Simulation summary

| Crystal | Space group | Theory | ρ_calc [g/cm3] | Nearest-neighbor distance averaged over all atoms [angstrom] | Unit cell dimension a [angstrom] | c [angstrom] | avg. NN distance at the P site (6 neighbors) [angstrom] |
|---|---|---|---|---|---|---|---|
| Sc2SnP | R-3m | r2SCAN meta-GGA | 4.583 | 2.708 | 3.685 | 22.15 | 2.585 |